* Sr2CaIr [Pnma]: vdW-DF3-opt1 theoretical bandgap 0.00 eV